Q: What does PBEsol at r2SCAN's lattice give for the complex formed by the oxygen self-interstitial and interstitial hydrogen (O(i)–H(i)) in o-hafnium(IV) oxide (Pca2_1, No. 29) (defect charge -3, C1 point symmetry)?
A: The shortest H–Hf bond length at the defect (96-site supercell, single k-point) is 1.925 Å and the mean O–Hf distance over 3 neighbors of the defect O atom in a 96-site cell with one k-point is 2.067 Å.

Task: estimate the PBEsol at r2SCAN's lattice result for the complex formed by interstitial hydrogen and an oxygen-site vacancy (H(i)–V(O)) in hafnon (hafnium(IV) silicate) (defect charge -2, C1 point symmetry).
Answer: shortest H–Hf bond length at the defect (96-site supercell, single k-point) 1.879 Å